When rhombohedral Sc4Au3Ge [R-3m, #166] is calculated with TASK, the density of states N(E) averaged over approximately EF ± 0.2 eV is 0.417 states/eV per atom.
When oxygen substituting for sulfur (OS) (2-fold site) in monoclinic Tl4ZrS4 [C2/m, #12] (1 in 12) is calculated with r²SCAN+rVV10, the a-axis lattice constant is 14.02 Å, the cell length b is 3.780 Å, the lattice parameter c is 10.49 Å, the mean dopant-site bond length (CN = 2) is 2.021 Å and the volumetric strain based on volume per atom is -1.324 %.
We ran rev-vdW-DF2 on a (110)-oriented monoclinic Mg3ZnAl surface [C2/m, #12] (8.3 Å film) and found that its WF is 3.70 eV.
When tetragonal NaLiCa2Tl2Sn2 [P-4m2, #115] is calculated with DFT-PBEsol, the ΔH_mix relative to NaCaTlSn (F-43m) and LiCaTlSn (F-43m) is 1.145 meV atom⁻¹.
We ran GLLB-SC on a freestanding sheet of rhombohedral SbInSeTe2 [R3m, #160] (2 layers) and found that its calculated bandgap is 0.40 eV.
We ran hybrid DFT (HSE06) on Zn2Si2PSb3 [C2] (remark: doubtful) and found that its electron band mass is 0.19 m_e.
When a (001) surface slab of GaBr2 (gallium dibromide) (about 10 Å thick, with Cl for the outermost Br) is calculated with rev-vdW-DF2, the calculated min. direct gap is 3.090 eV.
When a neutral N vacancy (site 1 of 4) in Y6ScAlN8 [P2/m] (32-atom cell, from the pure elements) is calculated with PET-MAD-S 1.6 (machine-learned potential), the ΔEf is 3.63 eV.